monoclinic C₄Cl₆ (C2/m)
functional: HSE06+BSE
binding energy of the first direct exciton: 2.364 eV
first bright exciton energy E_X: 4.071 eV
refractive index at 589 nm including excitonic effects: 1.742

NpSO₅, 2D slab, biaxial in-plane strain ε = +2.4%
functional: SevenNet-0+D3(BJ) (machine-learned potential)
strain energy: 2.939 meV atom⁻¹
average in-plane stress σ_2D (+ tensile, − compressive): 0.652 N/m

pyrochlore Y₂Ru₂O₇, -1.5% [001] uniaxial strain, lateral dimensions fixed
functional: DFT (PBEsol)
theoretical bandgap energy: 0.00 eV

tetragonal strontium zinc indium germanide (SrZn₂InGe) (I4mm)
functional: BEEF-vdW
density of electronic states g(E) within roughly 0.2 eV on either side of the Fermi level: 0.234 states/eV per atom

titanite-type CaGe₂O₅ (C2/c), (100) biaxial strain, ε_∥ = +2.4%, ε_⊥ = 0
functional: rigid-ion Morse (force field)
strain energy: 15.02 meV atom⁻¹
mean biaxial stress (tension positive): 7.989 GPa

cubic cesium thallium aluminum chloride (Cs₂TlAlCl₆) (Fm3̄m), constrained to the Cs₂TlRhCl₆ lattice
functional: revM06
theoretical minimum vertical band gap: 6.805 eV

tetragonal NiSiP₂ (P4̄m2)
functional: DFT (PBEsol)
remark: without LO-TO splitting
highest optical phonon frequency at Γ: 528 cm-1

hexagonal nickel boride (Ni₂B) (P6₃/mmc)
functional: DFT (PBEsol)
density of electronic states g(E) within roughly 0.2 eV on either side of the Fermi level: 0.629 states/eV per atom
Hill shear modulus: 65.62 GPa
Young's modulus E in the Hill approximation: 179.7 GPa
stiffness matrix element C11: 272.1 GPa
stiffness matrix element C12: 179.8 GPa
stiffness matrix element C13: 200.6 GPa

orthorhombic hafnium oxide (HfO₂) (Pbca)
functional: TPSS
m_h* (harmonic average over directions): 1.714 m_e

orthorhombic K₃BrI₂ (Imm2)
functional: PET-OMat-S (machine-learned potential)
Hill shear modulus: 0.84 GPa
Young's modulus E in the Hill approximation: 2.44 GPa
ν_VRH: 0.446
isotropic aggregate V_P: 2.032 km/s
transverse wave speed c_T in a polycrystalline solid: 0.634 km/s
Debye temperature derived from elastic moduli: 55.09 K

cubic intermetallic ScNbMnFe (F4̄3m)
functional: PET-OMat-S (machine-learned potential)
remark: without LO-TO splitting
highest optical phonon frequency at Γ: 281 cm-1

tetragonal intermetallic Hf₄Nb₄Mo (I4/mmm)
functional: PET-OMat-S (machine-learned potential)
formation enthalpy: 0.03 eV/atom